| Compound | Space group | System | Method | Remark | Result |
|---|---|---|---|---|---|
| fluorite-type BaF2 | - | Na substituting for Ba | DD-RSH-CAM | further charges may be stable | transition level above valence band (0/-1) 4.00 eV; transition level below conduction band (0/-1) 8.47 eV |
| Ag3VSe3S | R3m, rhombohedral | F substituting for S, in the growth that favours it most | r2SCAN+rVV10 with HSE06 band edges | - | formation energy with Fermi level at valence band top (charge +1) 1.21 eV; formation energy with Fermi level at valence band top (charge 0) 1.31 eV; formation energy with Fermi level at valence band top (charge -1) 2.72 eV |
| quartz-type GeO2 | - | complex formed by an O vacancy defect and H at an interstitial site | HSE06 hybrid DFT | v_O–H_i(+3) may not be converged | metastable transition level above valence band (+3/+2) 2.59 eV; metastable transition level below conduction band (+3/+2) 2.88 eV |
| zinc-blende AlAs | - | interstitial N (N(i)) diffusion, charge state -1 | r2SCAN meta-GGA | - | migration barrier (in all three dimensions) 1.60 eV |
| matsubaraite (Sr4Ti5Si4O22) | C2/m, monoclinic | (001) surface, terminated by 2 O over Sr2Si, from the bulk band edges | HSE06 hybrid DFT | - | electron affinity 3.42 eV |
| Ba2EuTaO6 | R-3, rhombohedral | (11-20) surface, terminated by a half layer of O over O | r2SCAN meta-GGA | - | filled surface states above valence top 0.43 eV; tensile surface stress averaged over directions -0.2 N/m |
| wurtzite ZnO | P63mc | Ag on Zn's site next to N on O's site | HSE06 hybrid DFT | - | transition level above valence band (+3/+2) 0.27 eV; transition level below conduction band (+3/+2) 2.26 eV; transition level above valence band (+2/0) 0.95 eV; transition level below conduction band (+2/0) 1.58 eV; transition level above valence band (0/-1) 1.27 eV; transition level below conduction band (0/-1) 1.26 eV |
| V0.75La0.25Pd3 | Pm-3m | random alloy | r2SCAN meta-GGA | - | mean sizes of spin moments in atomic spheres (V) 1.91 μB |
| Sr2CuO3 | Immm, orthorhombic | (101) surface, terminated by Sr over O | r2SCAN meta-GGA | The ionisation energy lies outside the usual range, so it may be wrong | moment within spheres of topmost atoms (Cu) 0.50 μB |
| TiBi | P63/mmc | (0001) surface, ending in half a plane of Bi over Ti | r2SCAN meta-GGA | - | work function 4.55 eV |
| K2Nb3O5Cl7 | C2/c, monoclinic | (100) surface, terminated by K over 3 Cl | r2SCAN meta-GGA | - | outer atoms move out from slab middle (K) -0.77 Å |
| CsOH·3H2O | P2_1/c, monoclinic | O vacancy defect, site 4e at 0.3 0.53 0.11, in the growth that favours it most | r2SCAN+rVV10 with HSE06 band edges | further charges may be stable | formation energy with Fermi level at valence band top (charge +2) -5.57 eV; formation energy with Fermi level at valence band top (charge 0) 2.25 eV |
| Ba2GeO4 | P21/c | O vacancy, site 4e at 0.15 0.18 0.14 | HSE06 hybrid DFT | - | transition level above valence band (+2/0) 2.80 eV; transition level below conduction band (+2/0) 3.02 eV |
| Rb2TbYO4 | P-3m1 | Tb on Rb's site, in the growth that favours it most | r2SCAN with HSE06 band edges | - | formation energy with Fermi level in mid gap 1.03 eV |
| PbSn3Te4 | Pm-3m | Pb and Sn on each other's sites, charge: 0 | r2SCAN+rVV10 | - | energy to exchange two nearby atoms -0.03 eV |
| Cd2BeO3 | Cmc21 | (100) surface, ending in O over Cd, from the bulk band edges | r2SCAN meta-GGA | - | ionization potential 5.74 eV |
| BaLaAlTe4 | P2_1/m, monoclinic | (010) surface, terminated by Te over BaLaAlTe2, from the bulk band edges | HSE06 hybrid DFT | - | ionization potential 5.32 eV |
| Ag10Si3S11 | P-1, triclinic | P substituting for S, site 2i at 0.28 0.16 0.61, in the growth that favours it most | r2SCAN with HSE06 band edges | further charges may be stable | formation energy with Fermi level at valence band top (charge -1) 1.85 eV |
| half-Heusler ScPdSb | - | (100) surface, terminated by Pd over ScSb and, on the other side, terminated by ScSb over Pd | r2SCAN meta-GGA | - | mean surface energy 1.32 J/m²; mean tensile surface stress averaged over directions 1.1 N/m |
| cubic Sc2O3 | - | complex formed by N substituting for O and H at an interstitial site | PBE0 | - | binding energy (positive if they attract) (N_O(+2) + H_i(+1) → N_O–H_i(+3)) -0.30 eV; binding energy (positive if they attract) (N_O(-1) + H_i(+1) → N_O–H_i(0)) 1.57 eV; binding energy (positive if they attract) (N_O(-1) + H_i(-1) → N_O–H_i(-2)) -0.19 eV |
| SrLaGaO4 | I4mm, tetragonal | N substituting for O, site 4b at 0 0.5 0.15, in the growth that favours it most | r2SCAN with HSE06 band edges | further charges may be stable | formation energy with Fermi level in mid gap 2.29 eV |
| AuAsO4 | C2/c | interstitial H | r2SCAN with HSE06 band edges | - | transition level above valence band (+1/0) 1.92 eV; transition level below conduction band (+1/0) 1.80 eV |
| Fe2CoGe | F-43m | dilute B solute on Ge's site | r2SCAN meta-GGA | - | heat of solution at saturation 1.82 eV; change of volume -5.5 Å³ per solute atom |
| Ruddlesden-Popper Sr2TiO4 | I4/mmm, tetragonal | Al substituting for Ti | r2SCAN with HSE06 band edges | further charges may be stable | emission width at 300 K (electron capture at charge 0) 0.60 eV |
| Lu3Ga5O12 garnet | - | neutral Ga vacancy defect, site 24d at 0.38 0 0.25, Ga-rich | r2SCAN meta-GGA | - | unrelaxed formation energy 9.83 eV; change of net moment 1 μB |
| MgCd2ZnTe4 | I-4 | (110) surface, ending in CdZnTe2 over Te, from the bulk band edges | HSE06 hybrid DFT | - | electron affinity 3.82 eV |
| Fe3Al2Si3 | P-1 | (010) surface, ending in Si over Al, from the bulk band edges | HSE06 hybrid DFT | - | electron affinity 3.61 eV |
| La5Ti5O17 | Pnnm, orthorhombic | (010) surface, terminated by O over LaO | r2SCAN meta-GGA | - | surface energy 0.73 J/m² |
| Ba4MnSn3O12 | Im-3m, cubic | (110) surface, terminated by a half layer of O over Ba2MnSnO2, from the bulk band edges | HSE06 hybrid DFT | - | ionization potential 6.98 eV |
| Ca2SiS4 | Pnma | Al on Si's site, in the growth that favours it most | r2SCAN with HSE06 band edges | - | formation energy with Fermi level at valence band top (charge +1) 0.97 eV; formation energy with Fermi level at valence band top (charge 0) 1.19 eV; formation energy with Fermi level at valence band top (charge -1) 2.11 eV |
| zircon-type ZrSiO4 | - | complex formed by F substituting for O and P substituting for Si | r2SCAN meta-GGA | some electrons of F_O–P_Si(-4) may be the host's own; the host may rearrange around F_O(-1); some electrons of P_Si(-3) may be the host's own | binding energy (positive if they attract) (F_O(-1) + P_Si(-3) → F_O–P_Si(-4)) 1.79 eV |
| SrGeTeO6 | P312, trigonal | Sb substituting for Te | r2SCAN with HSE06 band edges | further charges may be stable | transition level above valence band (0/-1) 1.90 eV; transition level below conduction band (0/-1) 3.23 eV |